When the Σ21 (111) twist grain boundary in fcc Rh is calculated with DFT-r2SCAN (remark: this method missed its lab check), the GB energy is 0.679 J m-2 and the areal excess volume is 0.10 Å.
When the Σ61 (954)[-111] symmetric tilt grain boundary in fcc Cu is calculated with DFT-r2SCAN (remark: this method missed its lab check; a lower structure may exist), the GB energy is 0.884 J m-2 and the areal excess volume is 0.22 Å.
We ran DFT-PBEsol on the Σ19 (32-50)[0001] symmetric tilt grain boundary in hcp Ru (remark: the same calculation in r2SCAN missed its lab check; a lower structure may exist) and found that its GB energy is 1.750 J m-2.
We ran DFT-PBEsol on the asymmetric 70.5° tilt grain boundary about [110], (0 0 1)/(-2 2 1) in bcc Mo (remark: not checked against measurements) and found that its GB energy is 1.36 J m-2.
We ran RPBE on the Σ83 (735)[11-2] symmetric tilt grain boundary in bcc W (remark: the same calculation in r2SCAN missed its lab check) and found that its GB energy is 2.447 J m-2.